[DFT (PBEsol)] C (I41/amd), under -1% of biaxial strain in the (001) plane: unit cell dimension a = 2.490 Å, cell length c = 3.559 Å
[DFT (r2SCAN)] W2TiMoO8 (Cm), N substituting for O (site 6 of 8), 12.5% N: unit cell dimension a = 10.21 Å, cell length b = 3.880 Å, cell length c = 7.844 Å, average bond length at the dopant site (3 nearest neighbors) = 1.966 Å, volume change per atom = 5.083 %
[DFT-LDA] Ag2F (disilver monofluoride) (P-3m1), F-site B, 1 in every 9 substituted: unit cell dimension a = 2.908 Å, cell length c = 5.623 Å, average bond length at the dopant site (6 nearest neighbors) = 2.288 Å, volume change per atom = 0.242 %
[PBE+D3(BJ)] BiSb3Se6 (R3m), Se-site Br (site 2 of 6), with 16.7% bromine: unit cell dimension a = 4.154 Å, cell length c = 55.96 Å, average bond length at the dopant site (3 nearest neighbors) = 2.975 Å, volume change per atom = 4.571 %
[DFT (PBEsol)] 2H-CuInO2 (P63/mmc), Co substituting for In, 1 in 8: unit cell dimension a = 3.255 Å, cell length c = 11.47 Å, average bond length at the dopant site (6 nearest neighbors) = 1.962 Å, volume change per atom = -3.818 %
[DFT (PBEsol)] MgCo2S4 (magnesium cobalt sulfide) (Fd-3m): unit cell dimension a = 9.665 Å, density ρ = 3.979 g cm⁻³, mean nearest-neighbour distance = 2.271 Å, average nearest-neighbor distance around Mg (CN = 4) = 2.409 Å
[DFT (PBEsol)] TiNiCd (P-62m): unit cell dimension a = 7.430 Å, cell length c = 2.804 Å
[DFT (PBEsol)] ordered Ta0.5Nb0.5N (Pmm2), N-site O (next to 2 Nb and 4 Ta), with 25% oxygen: unit cell dimension a = 2.896 Å, cell length b = 2.923 Å, cell length c = 5.064 Å, average bond length at the dopant site (6 nearest neighbors) = 2.239 Å, volume change per atom = 0.721 %